Crystal; Space group; Case; Method; Remark; Result
MgZrRhIn; F-43m, cubic; -; r²SCAN; -; formation enthalpy -0.46 eV per atom
VNb2Mn3; P4/mmm, tetragonal; -; LDA; doubtful: it includes the strain energy of another functional's geometry; formation enthalpy -0.13 eV per atom
Cs4TlI4Cl; I4, tetragonal; -1.6% uniaxial deformation along [100]; LDA; -; calculated energy band gap 3.50 eV
Ag2CdSnSe4; I-42m, tetragonal; -; HLE17; -; calculated min. direct gap 0.548 eV